{"compound": "GeSi7C7Sn", "space_group": "Cm", "system": "neutral Ge-on-Si antisite (site 5 of 7), 48-atom cell", "method": "r2SCAN", "density of states within about 0.4 eV of the Fermi level [states/eV per atom]": 0.074}
{"compound": "Ca-Ir-Ni compound Ca2Ir2Ni", "space_group": "Immm", "method": "LDA", "volume [Å³ per atom]": 18.6}